DFT results

SevenNet-l3i5 (machine-learned potential) gives Ba3CaS4 in Pm-3m an energy relative to the P4/mmm order of 18.32 meV/atom.
LDA (VWN) gives intermetallic NiPtAl<sub>2</sub> in #123 (+3% [100]/[001] shear strain) a density of states within about 0.2 eV of the Fermi level of 0.413 states/eV per atom and a mean Fermi velocity of 6.639 10⁵ m/s.
HSEsol gives SrSbAsO6 in P-31c (remark: doubtful: it includes the strain energy of another functional's geometry) an energy relative to the P312 order of -1.619 meV/atom.
r2SCAN predicts that the barium lanthanum nitride BaLa<sub>2</sub>N<sub>2</sub> in #139 has a calculated band gap of 0.00 eV.